Simulation summary

| Crystal | Symmetry | Functional | Remark | Result |
|---|---|---|---|---|
| Ni4Pd5Cu | P4/mmm | r²SCAN | - | average QTAIM charge of Ni 0.28 e; average QTAIM charge of Pd -0.27 e; average QTAIM charge of Cu 0.23 e |
| CrB3 | R-3m | r²SCAN | - | number of 3d electrons per chromium atom in filled states 5.0; chromium 3d band centre (filled states only, valence band top at zero) -2.61 eV; number of 2p electrons per boron atom in filled states 2.5; boron 2p band centre (filled states only, valence band top at zero) -4.46 eV |
| Ca3Ga3Sn2O12 | Ia-3d | r²SCAN | - | total DOS at the Fermi energy calculated with SOC 0.56 per eV per atom |
| AgInGeS4 | I-4 | r2SCAN+rVV10 | - | electron DOS mass m_de 0.26 m_0; 300 K effective density of conduction-band states N_C 3.4e+18 per cm³; energy difference between the first and second conduction bands 1.32 eV; hole effective mass 2.0 m_0; hole DOS mass m_dh 4.7 m_0; N_v at 300 K 2.6e+20 per cm³ |
| RbBaPS4 | Pnma | r2SCAN+rVV10 | - | splitting of the top two valence bands 0.00 eV |
| La2AuAl | P4/mmm | r²SCAN | - | reflectance at 450 nm 60 %; reflectance at 550 nm 64 %; reflectance at 633 nm 62 %; reflectance at 650 nm 62 % |
| SrRhAuGa2 | P4/nmm | r²SCAN | - | wavelength of the reflectance dip 740 nm; reflectance at the dip 59 % |
| (NH4)2Co[B6O7(OH)6]2·4H2O | P-1 | HSE | - | computed bandgap energy 5.1 eV |
| Zr2MoB6 | P6/mmm | r²SCAN | - | G 209 GPa; E-modulus 495 GPa; Poisson's ratio σ 0.18; density ρ 6.50 g/cm3; bulk modulus B 259 GPa; A_U 0.21 |
| Mn2Pd8Te | Immm | r²SCAN | - | NN Pd–Te separation 2.54 Å; NN Mn–Pd separation 2.69 Å; Pd–Pd nearest-neighbor distance 2.71 Å |
| Y8Ge3Te5 | R-3m | r2SCAN+rVV10 | - | average QTAIM charge of Y 1.72 e; average QTAIM charge of Ge -2.16 e; average QTAIM charge of Te -1.45 e |
| ZrPt2 | Pnma | r²SCAN | - | absorption cross section per unit volume of a small sphere in water from 400 to 700 nm 11 μm²/μm³; absorption cross section per unit volume of a small sphere in water from 700 to 1350 nm 3.5 μm²/μm³ |
| pyrite-type PdS2 | Pa-3 | r²SCAN | elastically unstable | elastic stiffness constant C11 84.9 GPa; elastic stiffness constant C12 111 GPa; elastic stiffness constant C44 36.0 GPa |
| LiSr4Si4N8F | P4nc | r2SCAN shifted to the HSE06 gap | - | lowest photon energy with direct absorption coefficient α_dir ≥ 1 μm⁻¹ 4.24 eV; computed optical absorption onset relative to E_g 0.71 eV; lowest photon energy with direct absorption coefficient α_dir ≥ 10 μm⁻¹ 5.28 eV; linear absorption coefficient (direct transitions, 589 nm) 0.00 per μm; ideal PCE at 0.5 μm absorber thickness (direct transitions only) 0.1 % |
| Zr3Ir2Sn3 | P-62m | r²SCAN | - | number of 5p electrons per tin atom in filled states 2.8; barycentre of the filled part of the Sn 5p band referenced to the Fermi energy -3.48 eV |
| Pb3Mn2PaO9 | P-3m1 | HSE | - | maximum absolute local magnetic moment on Mn (atomic-sphere integration) 3.04 Bohr magnetons; maximum absolute local magnetic moment on O (atomic-sphere integration) 0.13 Bohr magnetons |